Computed values

formula	system	functional	remark	molecular adsorption energy (negative if bound) [eV]
amorphous SiO2 with 4.1 OH per nm²	bis(ethylcyclopentadienyl)ruthenium adsorbed on a full inhibitor layer of (diethylamino)trimethylsilane (bound by SiMe3(NEt2) + H* → SiC3H9* + C4H11N; 2.8 per nm²), less one molecule per cell,, 1.45 nm² cell	HSE06-D3(BJ)//r2SCAN+rVV10	not checked against measurements; one patch of a glass that a learned potential made; the slab has a lower form	-0.92
a-Si3N4 with an areal density of 4.3 per nm² for NH2 and 4.3 per nm² for NH	bis(ethylcyclopentadienyl)ruthenium adsorbed on a full inhibitor layer of methanesulfonic acid (bound by MeSO3H + NH2* → CH3SO3* + NH3; 3.4 per nm²), less one molecule per cell,, 1.16 nm² cell	rev-vdW-DF2//r2SCAN+rVV10	not checked against measurements; one patch of a glass that a learned potential made; the slab has a lower form	-0.78
pristine Ru(0001)	dicarbonyl(cyclopentadienyl)(ethyl)ruthenium adsorbed on a full inhibitor layer of aniline (bound by aniline → C6H6N* + ½ H2; 1.9 per nm²), less one molecule per cell,, 1.57 nm² cell	optB88-vdW//r2SCAN+rVV10	not checked against measurements	-2.66
pristine Cu(111)	bis(ethylcyclopentadienyl)ruthenium adsorbed, 0.88 nm² cell	optB88-vdW//r2SCAN+rVV10	not checked against measurements	-1.16
amorphous Al2O3 with 7.2 OH per nm²	bis(cyclopentadienyl)dimethylhafnium adsorbed, 1.11 nm² cell	rev-vdW-DF2//r2SCAN+rVV10	not checked against measurements; includes a surface proton's move; one patch of a glass that a learned potential made; the slab has a lower form	-0.82
bare TiN(100)	octylphosphonic acid adsorbed, 1.78 nm² cell	optB88-vdW//r2SCAN+rVV10	not checked against measurements; crowded by its periodic images; the adsorbed molecule has all but reacted	-2.08
pristine Mo(110)	MoO2Cl2 adsorbed on a full inhibitor layer of butanoic acid (bound by nPrCOOH → C4H7O* + O* + ½ H2; 3.9 per nm²), 1.54 nm² cell	optB88-vdW//r2SCAN+rVV10	not checked against measurements; it binds more strongly between the inhibitors; the inhibitors move aside, over an unknown barrier	-1.16
pristine W(110)	trichloro(cyclopentadienyl)hafnium adsorbed on a full inhibitor layer of acetylacetone (enol) (bound by Hacac → C5H7O2* + ½ H2; 2.7 per nm²), 1.48 nm² cell	rev-vdW-DF2//r2SCAN+rVV10	not checked against measurements	-0.48